* the transition state for diffusion of B into the Rh(111) surface, 1.8 B atoms/nm², between its most stable site on the surface and that up to 2.15 Å deep: rev-vdW-DF2 B local-mode frequency, lower of two normal to the migration path, host frozen 502 1/cm, B vib. freq. (fixed host, higher of 2 modes ⊥ to path) 712 1/cm
* boron interstitial in the subsurface region of tetragonal MoSi$_2$(112) (Si-terminated), 1.2 B atoms/nm², most stable site up to 2.15 Å deep: rev-vdW-DF2 B vib. freq. (fixed host, min. of 3 modes) 401 1/cm, second lowest of the three B normal-mode frequencies in a rigid host 587 1/cm, wavenumber ν̃ of the highest of three localised boron vibrations in a static lattice 628 1/cm